Formula & Symmetry & Theory & Result \\
\hline
CaLaPdAg & F-43m & r²SCAN & La 5d orbital occupancy per atom 2.5; mean energy of the filled lanthanum 5d states measured from the Fermi level -1.80 eV; La 4f orbital occupancy per atom 0.1; mean energy of the filled lanthanum 4f states measured from the Fermi level -2.15 eV; Pd 4d orbital occupancy per atom 9.4; mean energy of the filled palladium 4d states measured from the Fermi level -2.86 eV \\
ordered Rb1.5K1.5Bi & P3m1 & r²SCAN+rVV10 & electron band mass 0.11 m₀ \\